Calculated properties

According to r2SCAN, ordered In0.6Al0.4P0.4As0.6 [R3m] (under biaxial strain of -0.5% in the (0001) plane) has a volume per atom of 24.9 Å^3/atom. At the TM level, Mg2Cd2STe3 [Cm] (at 1 GPa) shows a volume per atom of 30.2 Å^3/atom.